the Al(CH3)2Cl adsorbate on Ni(111) was studied in detailed balance with unit sticking on rev-vdW-DF2 (remark: this method missed its lab check on binding energies; a bond is so stretched that an adsorbate may be little more than its pieces; a pose with a barely broken bond is lower; some starts fell apart, so it may be short-lived), where its log10 of the desorption rate constant in s⁻¹ (200 °C) equals 1.6, its log10 of the desorption rate constant in s⁻¹ (300 °C) equals 4.3 and its log10 of the desorption rate constant in s⁻¹ (400 °C) equals 6.1. Within detailed balance with unit sticking on RPBE//rev-vdW-DF2, the MoOBr3 adsorbate on Mo(111) (remark: the same calculation in rev-vdW-DF2 missed its lab check on binding energies; some starts fell apart, so it may be short-lived) is found to have a log10 of the desorption rate constant in s⁻¹ (200 °C) of -20.9, a log10 of the desorption rate constant in s⁻¹ (300 °C) of -14.0 and a log10 of the desorption rate constant in s⁻¹ (400 °C) of -9.2. the RuO2 adsorbate on Ru(0001) was studied in detailed balance with unit sticking on r²SCAN+rVV10//rev-vdW-DF2 (remark: the same calculation in rev-vdW-DF2 missed its lab check on binding energies), where its log10 of the desorption rate constant in s⁻¹ (200 °C) equals -39.9, its log10 of the desorption rate constant in s⁻¹ (300 °C) equals -29.9 and its log10 of the desorption rate constant in s⁻¹ (400 °C) equals -22.8. Si-terminated PtSi(011) slab (axes b < a < c) carrying adsorbed SiCl3N(CH3)2 was studied in detailed balance with unit sticking on rev-vdW-DF2 (remark: this method missed its lab check on binding energies), where its log10 of the desorption rate constant in s⁻¹ (200 °C) equals 10.0, its log10 of the desorption rate constant in s⁻¹ (300 °C) equals 11.5 and its log10 of the desorption rate constant in s⁻¹ (400 °C) equals 12.5. Within detailed balance with unit sticking on r²SCAN+rVV10//rev-vdW-DF2, HI(ads) on Mo3Si(110) with Si termination (remark: the same calculation in rev-vdW-DF2 missed its lab check on binding energies; some starts fell apart, so it may be short-lived) is found to have a log10 of the desorption rate constant in s⁻¹ (200 °C) of 9.4, a log10 of the desorption rate constant in s⁻¹ (300 °C) of 10.3 and a log10 of the desorption rate constant in s⁻¹ (400 °C) of 10.9. MoCl5(ads) on Mo5Si3(110) with Si termination was studied in detailed balance with unit sticking on optB88-vdW//rev-vdW-DF2 (remark: the same calculation in rev-vdW-DF2 missed its lab check on binding energies), where its log10 of the desorption rate constant in s⁻¹ (200 °C) equals -20.0, its log10 of the desorption rate constant in s⁻¹ (300 °C) equals -13.2 and its log10 of the desorption rate constant in s⁻¹ (400 °C) equals -8.4. AlCl2F(ads) on Al3Ti(110) with Al termination was studied in detailed balance with unit sticking on rev-vdW-DF2 (remark: this method missed its lab check on binding energies), where its log10 of the desorption rate constant in s⁻¹ (200 °C) equals -5.0, its log10 of the desorption rate constant in s⁻¹ (300 °C) equals -1.2 and its log10 of the desorption rate constant in s⁻¹ (400 °C) equals 1.5. Within detailed balance with unit sticking on r²SCAN+rVV10//rev-vdW-DF2, Al(CH3)ClF/IrAl(110) with mixed Al/Ir termination (remark: the same calculation in rev-vdW-DF2 missed its lab check on binding energies) is found to have a log10 of the desorption rate constant in s⁻¹ (200 °C) of -6.4, a log10 of the desorption rate constant in s⁻¹ (300 °C) of -2.2 and a log10 of the desorption rate constant in s⁻¹ (400 °C) of 0.7. SiI2/C49-TiSi2(021) (Si-terminated, a < c < b) was studied in detailed balance with unit sticking on optB88-vdW//rev-vdW-DF2 (remark: the same calculation in rev-vdW-DF2 missed its lab check on binding energies; an adsorbate has partly split; some starts fell apart, so it may be short-lived), where its log10 of the desorption rate constant in s⁻¹ (200 °C) equals -6.1, its log10 of the desorption rate constant in s⁻¹ (300 °C) equals -2.1 and its log10 of the desorption rate constant in s⁻¹ (400 °C) equals 0.7. Al(CH3CH(CH2)CH3)2F adsorbed on the Al/Rh-terminated RhAl(110) surface was studied in detailed balance with unit sticking on rev-vdW-DF2 (remark: this method missed its lab check on binding energies), where its log10 of the desorption rate constant in s⁻¹ (200 °C) equals -3.2, its log10 of the desorption rate constant in s⁻¹ (300 °C) equals 0.8 and its log10 of the desorption rate constant in s⁻¹ (400 °C) equals 3.5. Within detailed balance with unit sticking on RPBE//rev-vdW-DF2, the IrF4 adsorbate on Ir(211) (remark: the same calculation in rev-vdW-DF2 missed its lab check on binding energies; some starts fell apart, so it may be short-lived) is found to have a log10 of the desorption rate constant in s⁻¹ (200 °C) of -6.1, a log10 of the desorption rate constant in s⁻¹ (300 °C) of -2.2 and a log10 of the desorption rate constant in s⁻¹ (400 °C) of 0.6. AlH2(iPr-amd) adsorbed on Al/Co-terminated CoAl(110) (iPr-amd: N,N'-diisopropylacetamidinate) was studied in detailed balance with unit sticking on r²SCAN+rVV10//rev-vdW-DF2 (remark: the same calculation in rev-vdW-DF2 missed its lab check on binding energies; the slab's lower magnetic state isn't used), where its log10 of the desorption rate constant in s⁻¹ (200 °C) equals -28.4, its log10 of the desorption rate constant in s⁻¹ (300 °C) equals -20.3 and its log10 of the desorption rate constant in s⁻¹ (400 °C) equals -14.6. Within detailed balance with unit sticking on optB88-vdW//rev-vdW-DF2, CH3C(CH2)NH2 adsorbed on Rh(111) (remark: the same calculation in rev-vdW-DF2 missed its lab check on binding energies) is found to have a log10 of the desorption rate constant in s⁻¹ (200 °C) of -0.7, a log10 of the desorption rate constant in s⁻¹ (300 °C) of 2.6 and a log10 of the desorption rate constant in s⁻¹ (400 °C) of 4.8. HCHO(ads) on Al3Ta(110) with Al termination was studied in detailed balance with unit sticking on optB88-vdW//rev-vdW-DF2 (remark: the same calculation in rev-vdW-DF2 missed its lab check on binding energies), where its log10 of the desorption rate constant in s⁻¹ (200 °C) equals 0.6, its log10 of the desorption rate constant in s⁻¹ (300 °C) equals 3.5 and its log10 of the desorption rate constant in s⁻¹ (400 °C) equals 5.5. Within detailed balance with unit sticking on RPBE//rev-vdW-DF2, SiH3Cl adsorbed on Ni-terminated δ-Ni2Si(100) (axes b < a < c) (remark: the same calculation in rev-vdW-DF2 missed its lab check on binding energies) is found to have a log10 of the desorption rate constant in s⁻¹ (200 °C) of 5.8, a log10 of the desorption rate constant in s⁻¹ (300 °C) of 7.7 and a log10 of the desorption rate constant in s⁻¹ (400 °C) of 9.0. Within detailed balance with unit sticking on RPBE//rev-vdW-DF2, surface-bound MoBr3 on silicon-terminated tetragonal MoSi2(112) (remark: the same calculation in rev-vdW-DF2 missed its lab check on binding energies) is found to have a log10 of the desorption rate constant in s⁻¹ (200 °C) of -19.7, a log10 of the desorption rate constant in s⁻¹ (300 °C) of -13.1 and a log10 of the desorption rate constant in s⁻¹ (400 °C) of -8.4.